DFT results

At the SCAN level, TaNbN (space group P1) (remark: doubtful: it includes the strain energy of another functional's geometry) shows an E$_{mix}$ (ref. Nb$_2$N and Ta$_2$N, both P-31m) of -4.363 meV per atom.
At the SCAN level, Ta$_2$Nb$_4$N$_3$ (space group C2/m) (remark: doubtful: it includes the strain energy of another functional's geometry) shows an E$_{mix}$ (ref. Nb$_2$N and Ta$_2$N, both P-31m) of -4.040 meV per atom.